We ran r²SCAN+D3(BJ) on Sb substituting for Sn (site 2 of 2) in Sn2PtS3Se3 (P3m1) (1 in 8) and found that its lattice constant a is 3.708 Å, its lattice constant c is 17.47 Å, its mean distance from the doped site to its 6 nearest neighbours is 2.685 Å and its change in volume per atom is 0.320 %. When tin incorporated on the zinc sublattice (Sn_Zn) in ZnCu₂Sc₃ (P4/mmm) (1 in 4) is calculated with r2SCAN meta-GGA, the lattice constant a is 3.291 Å, the lattice constant c is 9.919 Å, the mean distance from the doped site to its 8 nearest neighbours is 2.978 Å and the change in volume per atom is 2.004 %. When ordered BeSe₀.₅Te₀.₅ (P-4m2) is calculated with r2SCAN meta-GGA, the lattice constant a is 3.832 Å and the lattice constant c is 5.409 Å. When GaAgTe₂ (P-4m2) is calculated with r2SCAN meta-GGA, the lattice constant a is 4.334 Å, the lattice constant c is 6.533 Å, the density is 5.856 g/cm³, the mean distance to the nearest neighbour is 2.691 Å and the mean distance from Te to its 4 nearest neighbours is 2.714 Å. In experiments on GaAgTe2 (chalcopyrite, I-42d), the density is 6.05 g/cm³ (X-ray). We ran HSE06 hybrid DFT on nitrogen incorporated on the oxygen sublattice (N_O) (site 3 of 3) in LiRb₂AsO₄ (Cmc2₁) (1 in 24) and found that its lattice constant a is 5.830 Å, its lattice constant b is 11.88 Å, its lattice constant c is 7.922 Å, its mean distance from the doped site to its 2 nearest neighbours is 1.890 Å and its change in volume per atom is 0.463 %. When SnInCu (R-3m) is calculated with r2SCAN meta-GGA, the lattice constant a is 4.494 Å, the lattice constant c is 21.99 Å, the density is 7.696 g/cm³, the mean distance to the nearest neighbour is 2.730 Å and the shortest distance between two atoms is 2.723 Å. We ran r²SCAN+D3(BJ) on PdSe₆Cl₂ (P2₁/c) and found that its lattice constant a is 4.321 Å, its lattice constant b is 8.497 Å, its lattice constant c is 12.95 Å and its β of the conventional cell is 99.56 °. We ran HSE06 hybrid DFT on rhenium incorporated on the mercury sublattice (Re_Hg) in wurtz-stannite HgCu₂SiS₄ (1 in 4) and found that its lattice constant a is 7.516 Å, its lattice constant b is 6.544 Å, its lattice constant c is 6.226 Å, its mean distance from the doped site to its 4 nearest neighbours is 2.351 Å and its change in volume per atom is -2.081 %. When Si substituting for As in LiSeAsS (Cm) (1 in 8) is calculated with DFT (PBEsol), the lattice constant a is 5.298 Å, the lattice constant b is 5.255 Å, the lattice constant c is 5.588 Å and the change in volume per atom is -0.875 %. We ran r2SCAN meta-GGA on GaIn₅As₆ (P3m1) and found that its lattice constant a is 4.258 Å and its lattice constant c is 21.07 Å. We ran r2SCAN meta-GGA on MgAg5Zn (P4/mmm) and found that its lattice constant a is 4.145 Å and its lattice constant c is 7.293 Å. When tantalum incorporated on the zirconium sublattice (Ta_Zr) in TiZr₂HfSi₈ (Amm2) (16.7% Ta) is calculated with r2SCAN meta-GGA, the lattice constant a is 7.257 Å, the lattice constant b is 3.632 Å, the lattice constant c is 14.39 Å, the mean distance from the doped site to its 10 nearest neighbours is 2.766 Å and the change in volume per atom is -1.189 %. We ran r2SCAN meta-GGA on V substituting for W in BaW2O6 (C2/m) (1 in 8) and found that its lattice constant a is 5.226 Å, its lattice constant b is 8.825 Å, its lattice constant c is 5.886 Å, its mean distance from the doped site to its 6 nearest neighbours is 2.010 Å and its change in volume per atom is -0.446 %. We ran r2SCAN meta-GGA on Ru substituting for Rh in A15 Cr3Rh (Pm-3n) (1 in 8) and found that its lattice constant a is 4.594 Å, its mean distance from the doped site to its 12 nearest neighbours is 2.552 Å and its change in volume per atom is 0.028 %. When ScV2B6 (P6/mmm) is calculated with r2SCAN meta-GGA, the lattice constant a is 5.239 Å and the lattice constant c is 3.181 Å. We ran r2SCAN meta-GGA on lithium incorporated on the silicon sublattice (Li_Si) in AlB2-type YSi₂ (2.78% Li) and found that its lattice constant a is 4.085 Å, its lattice constant c is 3.969 Å and its change in volume per atom is -0.048 %.